Computed values

bare Cu(111) surface, tricarbonyl(trimethylenemethane)ruthenium adsorbed on a full inhibitor layer of butyl(dimethylamino)dimethylsilane (bound by SiMe2(nBu)(NMe2) → SiC8H20N* + ½ H2; 1.3 per nm²), 1.48 nm² cell by transition-state theory on rev-vdW-DF2//r2SCAN+rVV10 (remark: not checked against measurements; with estimated vibrations) -> log10[k_des,mol (s⁻¹)] at 150 °C 12.0
hydroxylated monoclinic HfO2(-111), with 2.3 terminal OH and 2.3 bridging OH per nm², reaction Ru(EtCp)2 → Ru(EtCp)* + EtCp* (Ru(EtCp)2 = bis(ethylcyclopentadienyl)ruthenium), 1.31 nm² cell, gas at 10 Pa by transition-state theory on ωB97M-V//r2SCAN+rVV10 (remark: r2SCAN+rVV10 missed its lab check on sticking probabilities; with estimated vibrations) -> log k (base 10, k in s⁻¹) for the surface reaction from the adsorbed state at 250 °C -14.4